Computed values

Compound, Symmetry, Functional, Result
Ga4NiSm, #63, r2SCAN, 44 component of the elastic stiffness tensor in Voigt notation 43.0 GPa; 55 component of the elastic stiffness tensor in Voigt notation 70.3 GPa; 66 component of the elastic stiffness tensor in Voigt notation 51.9 GPa
AlF6InSn, #8, r2SCAN+rVV10, Al–F nearest-neighbor distance 1.76 Å; Sn–F nearest-neighbor distance 2.21 Å; In–F nearest-neighbor distance 2.39 Å
Cl6CrGeTl, #149, HSE06, maximum absolute site-projected moment within Cr spheres 2.76 μ_B
Ag2Br3Rb, #63, r2SCAN+rVV10, conduction-band density-of-states effective mass 0.35 mₑ; Nc at 300 K 5.3e+18 cm⁻³; spacing of the two lowest CBs 1.61 eV; hole effective mass 1.5 mₑ; hole density-of-states effective mass 2.0 mₑ; VB effective density of states at 300 K 7.1e+19 cm⁻³